{"formula": "rhombohedral GeSb2Se2Te2", "sg": "R3m", "xc": "rev-vdW-DF2", "formation enthalpy [eV atom⁻¹]": -0.17}
{"formula": "tetragonal SnO2", "sg": "I-4", "xc": "PBE", "formation enthalpy [eV atom⁻¹]": -1.30, "measured": "SnO2 (tetragonal, P42/mnm): formation enthalpy = -2.006 eV/atom (298 K)"}
{"formula": "monoclinic Sn3Ge5Si4C4", "sg": "Cm", "xc": "PBEsol", "formation enthalpy [eV atom⁻¹]": 0.20}
{"formula": "monoclinic Ag2CuAl2", "sg": "C2/m", "xc": "PET-OMat-S (machine-learned potential)", "formation enthalpy [eV atom⁻¹]": -0.07}
{"formula": "monoclinic Ir2PtPd2Ni3Si4", "sg": "Pm", "xc": "SevenNet-0 (machine-learned potential)", "formation enthalpy [eV atom⁻¹]": -0.61}
{"formula": "trigonal HfTi3S8", "sg": "P-3m1", "xc": "PBE+D3(BJ)", "formation enthalpy [eV atom⁻¹]": -1.47}
{"formula": "Si4SnGe3", "sg": "Fmm2", "xc": "PET-OMat-S (machine-learned potential)", "formation enthalpy [eV atom⁻¹]": 0.06}
{"formula": "hexagonal KZn4AsO3", "sg": "P-6m2", "xc": "WC", "formation enthalpy [eV atom⁻¹]": -0.99}
{"formula": "WMoTeSe3", "case": "ultrathin sheet", "xc": "vdW-DF-cx", "remark": "doubtful: it includes the strain energy of another functional's geometry", "formation enthalpy [eV atom⁻¹]": -0.36}
{"formula": "hexagonal WRu3", "sg": "P63/mmc", "xc": "PET-OMAD-S (machine-learned potential)", "formation enthalpy [eV atom⁻¹]": -0.08}
{"formula": "trigonal NbWMo2Se8", "sg": "P3m1", "xc": "PBE+D3(BJ)", "formation enthalpy [eV atom⁻¹]": -0.68}
{"formula": "trigonal CaZn2As2", "sg": "P-3m1", "xc": "PET-MAD-S 1.6 (machine-learned potential)", "formation enthalpy [eV atom⁻¹]": -0.81}
{"formula": "monoclinic HfSnGe2O8", "sg": "P2/m", "xc": "MACE-MPA-0 (machine-learned potential)", "formation enthalpy [eV atom⁻¹]": -2.22}
{"formula": "Zr2AlN MAX phase", "xc": "PBE", "formation enthalpy [eV atom⁻¹]": -1.12}
{"formula": "monoclinic Mg5ZnSi2O10", "sg": "C2/m", "xc": "SevenNet-l3i5 (machine-learned potential)", "formation enthalpy [eV atom⁻¹]": -2.58}
{"formula": "hexagonal Be3Y2As4", "sg": "P-6m2", "xc": "MACE-MPA-0 (machine-learned potential)", "formation enthalpy [eV atom⁻¹]": -0.55}